Simulation summary

Crystal & Space group & Theory & Result \\
\hline
C10H14O2 & P21 & r2SCAN+rVV10 & formation energy -0.25 eV per atom \\
InPd5Se & P4/mmm & r²SCAN & elastic constant C11 181 GPa; elastic constant C12 129 GPa; elastic constant C13 125 GPa; elastic constant C33 183 GPa; elastic constant C44 53.3 GPa; elastic constant C66 52.8 GPa \\